pyrite-type NiS2 [Pa-3], Se substituting for S, 12.5% Se by r²SCAN -> electronic density of states near the Fermi level (within about 0.4 eV) 0.729 states/eV per atom
fcc nickel, neutral vacancy, 27-atom host supercell by LDA -> electronic density of states near the Fermi level (within about 0.4 eV) 1.569 states/eV per atom, DOS spin polarization near E_F -58.29 %, total spin moment m_s of the cell 16.11 Bohr magnetons, maximum local spin moment 0.644 Bohr magnetons
NbTaCN [#6], O-on-C substitution (next to 2 Nb and 4 Ta), O doping level: 12.5% by GGA-PBEsol -> electronic density of states near the Fermi level (within about 0.4 eV) 0.428 states/eV per atom
ω-tungsten diboride, neutral B self-interstitial, 48-atom host supercell by r2SCAN+rVV10 -> electronic density of states near the Fermi level (within about 0.4 eV) 0.257 states/eV per atom
NiPdSi2 [#31], neutral Ni vacancy, 32-atom host supercell by vdW-DF -> electronic density of states near the Fermi level (within about 0.4 eV) 0.286 states/eV per atom
NbHfCN [#123], neutral N vacancy, +1.5% biaxial strain in the (001) plane of the ordered structure, 32-atom supercell by GGA-PBEsol -> electronic density of states near the Fermi level (within about 0.4 eV) 0.360 states/eV per atom
ordered W0.5Mo0.5Te2 [#11], neutral Te vacancy (site 4 of 4), 24-atom host supercell by rev-vdW-DF2 -> electronic density of states near the Fermi level (within about 0.4 eV) 0.339 states/eV per atom
V4C3N [#221], neutral vanadium vacancy (next to 4 C and 2 N), 32-atom host supercell by GGA-PBEsol -> electronic density of states near the Fermi level (within about 0.4 eV) 0.491 states/eV per atom